Simulation summary

Within HISS+SOC, a (0 1 0)-oriented surface of orthorhombic cesium tribromide (CsBr3) in No. 62 (d_slab = 6.5 Å) is found to have a computed energy band gap of 3.79 eV.

Within r²SCAN+rVV10, Cd at the Ag position in rhombohedral VAg3S3Se in No. 160 (1 out of 12) is found to have a total magnetic moment per cell of 1 μB and a maximum local spin moment of 0.864 μB.